crystal, space group, system, theory, remark, result
intermetallic NiCu2Al(100) slab, No. 119, 3.6 Å thick layer, r²SCAN, -, work function 4.46 eV
intermetallic Fe5Sn, No. 10, -, PBEsol, -, lattice constant a 4.056 Å; lattice constant b 4.056 Å; lattice constant c 4.909 Å; density 8.985 g/cm³; mean distance to the nearest neighbour 2.457 Å; mean distance from Sn to its 14 nearest neighbours 2.705 Å
Cd4HgMgTe8Zn2, No. 44, -, PET-OMAD-S+D3(BJ) (machine-learned potential), -, shear modulus (Hill average) 14.49 GPa; Young's modulus (Hill average) 39.27 GPa; highest zone-centre vibration of the computed cell 274.7 cm⁻¹; energy of mixing from Cd2HgZnTe4 and Cd2MgZnTe4 in the Amm2 structure 0.672 meV/atom; Poisson's ratio (Hill average) 0.355; longitudinal speed of sound in a polycrystal 3.266 km/s
AgCNO, No. 148, "Co replacing Ag, 1/6 substitution", HSE06, -, calculated widest gap near the Fermi level 2.741 eV; calculated gap between filled and empty levels 2.741 eV; net spin moment of the cell 2 μB; largest spin moment on one atom 1.925 μB
Ta2NbW5, Pmm2, "neutral W-on-Ta antisite (12-fold site), 32-atom cell, from the pure elements", PBEsol, -, defect formation energy -0.16 eV
Hf2TaIr, P4/mmm, "neutral Ta-on-Ir antisite, 32-atom cell, from the pure elements", r2SCAN+SOC, -, defect formation energy 2.84 eV
pyrochlore-type In2O7Si2, -, "W replacing In, 1/8 substitution", HSE06, doubtful: it includes the strain energy of another functional's geometry, substitution energy 2.37 eV
Ta2W4CN5, P3m1, "neutral N vacancy (site 5 of 5), 48-atom cell, from the pure elements", r²SCAN, -, defect formation energy 3.60 eV
intermetallic AgAl5, No. 156, "Ge replacing Al (site 6 of 10), 1/40 substitution", r²SCAN, -, lattice constant a 2.853 Å; lattice constant c 27.62 Å; change in volume per atom 0.218 %
Cd2La2O2PSb, No. 99, "neutral La-site vacancy (site 1 of 2), vs. pure elements, 32 atoms/cell", r2SCAN+D4, doubtful: it includes the strain energy of another functional's geometry, defect formation energy 7.35 eV
intermetallic Mg3Hf2(11-20) slab, No. 166, 11.1 Å thick layer, PBEsol, -, work function 3.43 eV
magnesium scandium oxide (MgSc2O), No. 160, "(11-20) face, 6.4 Å thick layer", MACE-MPA-0 (machine-learned potential), -, surface energy 1.10 J/m2
calcium rhodium germanide (CaRh2Ge2), No. 129, "(100) face, 8.4 Å thick layer", r²SCAN, -, density of states within about 0.2 eV of the Fermi level 0.376 states/eV per atom
intermetallic Ir2CoPt(11-20) slab, No. 160, 6.7 Å thick layer, HSE06, -, calculated band gap 0.00 eV
Ta2MoGa, P4/mmm, "Al substituting for Ga, 1 in 8", r2SCAN+rVV10, -, density of states within about 0.4 eV of the Fermi level 0.528 states/eV per atom
Cu2SiTe3, No. 8, -, PBEsol, -, density of states within about 0.4 eV of the Fermi level 0.184 states/eV per atom; shear modulus (Hill average) 25.94 GPa; Young's modulus (Hill average) 68.27 GPa; Poisson's ratio (Hill average) 0.316; longitudinal speed of sound in a polycrystal 4.056 km/s; transverse speed of sound in a polycrystal 2.104 km/s
CrAlSe3, P21/m, "sheet, 2 layers", revTPSS, -, calculated band gap 0.98 eV
lanthanum zirconium germanide (LaZrGe), No. 129, "neutral La-site vacancy, vs. pure elements, 24 atoms/cell", r2SCAN+SOC, doubtful: it includes the strain energy of another functional's geometry, defect formation energy 2.91 eV
potassium lithium arsenide (KLi2As), No. 59, "(010) face, 9.9 Å thick layer", TASK, -, ionization energy 2.75 eV
Ge2SiSn3(100) slab, No. 119, H-terminated 4.3 Å slab, HSEsol, -, electron affinity 3.02 eV
intermetallic V4Pd5, No. 139, -, MEAM (force field), -, shear modulus (Hill average) 55.09 GPa; Young's modulus (Hill average) 151.1 GPa; elastic constant C11 300.1 GPa; elastic constant C12 125.1 GPa; elastic constant C13 170.0 GPa; elastic constant C33 238.6 GPa
strontium platinum silicide (SrPt3Si2), No. 191, "Sb replacing Si, 16.7% Sb doping", r2SCAN+SOC, -, density of states within about 0.4 eV of the Fermi level 0.450 states/eV per atom
lithium copper titanium sulfide (Li2Cu2TiS4), No. 121, "(001) face, 11.2 Å thick layer", r²SCAN, -, surface energy 0.44 J/m2
SSb8Se5Te6, No. 8, -, rev-vdW-DF2, -, volume 29.5 Å³/atom